First-principles data

Crystal	Space group	Case	Theory	Remark	Result
Cs2F4I2Pd	C2/m	-1.2% equibiaxial strain in (010)	PBE	-	V/N 31 Å3/atom
barium zirconium lead oxide Ba2ZrPbO6	Fm-3m	+2% equibiaxial strain in (111)	PBEsol	without LO-TO splitting	highest phonon wavenumber at q = 0 (without LO–TO splitting) 717 cm-1
C2HfSi	P3m1	-	PET-OMat-S (machine-learned potential)	-	G_VRH 52.41 GPa; Young's modulus (Voigt–Reuss–Hill average) 141.9 GPa; C11 274.9 GPa; C12 95.89 GPa; C13 93.63 GPa; C33 346.4 GPa
MnTe	P63/mmc	-	HSEsol	-	total magnetic moment per atom 2.1 Bohr magnetons per atom
bismuth gallium sulfide BiGaS3	P21/m	-	AM05	-	harmonic average of the effective mass of holes over crystal directions 1.793 m0
ordered Na0.5Li0.5S	P3m1	-	PBE	-	electron effective mass m* 0.48 m0
chalcopyrite CuSe2Tl	-	-2.25% equibiaxial strain in (110)	PBEsol	-	strain-induced change in total energy 7.500 meV atom⁻¹; mean in-plane normal stress in the tension-positive convention -2.091 GPa
intermetallic TaNiAl2	I-4m2	-	MACE-MPA-0 (machine-learned potential)	-	G_VRH 48.90 GPa; Young's modulus (Voigt–Reuss–Hill average) 132.8 GPa; C11 204.7 GPa; C12 182.2 GPa; C13 115.7 GPa; C33 189.5 GPa